Calculated properties

DFT (r2SCAN) run on K3Sr2PtO6 in C2/m finished: average Bader charge of K = 0.81 e, average Bader charge of Sr = 1.56 e, average Bader charge of Pt = 1.67 e, average Bader charge of O = -1.21 e
DFT (r2SCAN) run on Hf8Pd3Ag in P4/mmm finished: average Bader charge of Pd = -1.51 e, average Bader charge of Ag = -1.16 e
DFT (r2SCAN) run on Y2RhSb in Amm2 finished: average Bader charge of Y = 1.64 e, average Bader charge of Rh = -1.74 e, average Bader charge of Sb = -1.54 e
DFT (r2SCAN) run on SbP3O9 in Cc finished: average Bader charge of Sb = 2.24 e, average Bader charge of P = 3.88 e, average Bader charge of O = -1.54 e
r²SCAN+U run on copper(II) aluminate in Cm finished: average Bader charge of Cu = 1.23 e, average Bader charge of Al = 2.58 e, average Bader charge of O = -1.60 e
DFT (r2SCAN) run on YRhAl in Pnma finished: average Bader charge of Y = 1.63 e, average Bader charge of Rh = -2.78 e, average Bader charge of Al = 1.15 e
DFT (r2SCAN) run on MoRh2Pt2 in C2/m finished: average Bader charge of Mo = 1.15 e, average Bader charge of Rh = -0.10 e, average Bader charge of Pt = -0.48 e
DFT (r2SCAN) run on Rh5Ga3 in Cmmm finished: average Bader charge of Rh = -0.40 e, average Bader charge of Ga = 0.66 e
r²SCAN+rVV10 run on Tl3PbPu2S6 in C2/m finished: average Bader charge of Tl = 0.60 e, average Bader charge of Pb = 1.05 e, average Bader charge of Pu = 1.89 e, average Bader charge of S = -1.11 e
r²SCAN+rVV10 run on stannous sulfide in P-1 finished: average Bader charge of Sn = 1.03 e, average Bader charge of S = -1.03 e
r²SCAN+rVV10 run on Er5Bi3 in Pnma finished: average Bader charge of Er = 1.11 e, average Bader charge of Bi = -1.85 e
DFT (r2SCAN) run on NbRh5Ga4 in P4/mmm finished: average Bader charge of Nb = 1.12 e, average Bader charge of Rh = -0.76 e, average Bader charge of Ga = 0.67 e
r²SCAN+rVV10 run on K2NaRhBr6 in P21/c finished: average Bader charge of K = 0.85 e, average Bader charge of Na = 0.87 e, average Bader charge of Rh = 0.77 e, average Bader charge of Br = -0.56 e
DFT (r2SCAN) run on Tb8CoGa3 in P63mc finished: average Bader charge of Tb = 1.10 e, average Bader charge of Co = -2.47 e, average Bader charge of Ga = -2.10 e
DFT (r2SCAN) run on HfRu6Al5 in Immm finished: average Bader charge of Hf = 1.62 e, average Bader charge of Ru = -1.90 e, average Bader charge of Al = 1.96 e
r²SCAN+rVV10 run on Cs2CeAg2Te4 in C2/m finished: average Bader charge of Cs = 0.76 e, average Bader charge of Ag = 0.10 e, average Bader charge of Ce = 1.70 e, average Bader charge of Te = -0.85 e